Q: What does r²SCAN give for zinc-blende-type GaN alloyed with Mg and Ta at cation fractions of 8.33% and 4.17%, respectively (stress-free, one quasi-random Ga42Mg4Ta2N48 cell) (remark: not checked against measurements)?
A: The unit-cell parameter a is 4.532 Å.

Q: What does LDA give for a perovskite SrHfO₃ supercell of 8 formula units with 1 Hf replaced by W and 1 Sr removed (lowest arrangement found, stress-free, space group P1, pseudocubic axes a ≤ b ≤ c) (remark: not checked against measurements)?
A: The cell parameter a is 4.006 Å, the length of lattice vector b is 4.013 Å, the c lattice parameter is 4.031 Å, the volume per formula unit is 64.82 Å³, the average M–X–M angle between connected octahedra is 158.8 deg and the maximum lattice angle deviation from 90° is 0.2 deg.